{"compound": "In1 Na1 S2", "space_group": "R-3m", "system": "carriers: holes", "method": "hybrid DFT (HSE06)", "smallest HSE06-calculated vertical energy distance from the hole band to the next band near the VB edge [eV]": 0.04}